When a C-for-Sb substitution in zinc-blende aluminium antimonide is calculated with DD-RSH-CAM, the distance from the C atom to its nearest neighbour, Al (charge -1) is 2.06 Å and the displacement of the C atom from the lattice site (charge -1) is 0.01 Å.